Simulation summary

- trigonal ordered GaSe$_{0.5}$S$_{0.5}$ [P3m1, no. 156], P3m1 ordering, 0% unlike pairs: PBE+D4 (remark: doubtful: it includes the strain energy of another functional's geometry) total energy with respect to the P-6m2 configuration with 33% unlike-atom pairs -0.430 meV atom⁻¹
- hexagonal ordered AlSe$_{0.5}$S$_{0.5}$ [P-6m2, no. 187], P-6m2 ordering, 0% unlike pairs: MACE-MPA-0 (machine-learned potential) (remark: doubtful: it includes the strain energy of another functional's geometry) total energy with respect to the P-6m2 configuration with 33% unlike-atom pairs -6.045 meV atom⁻¹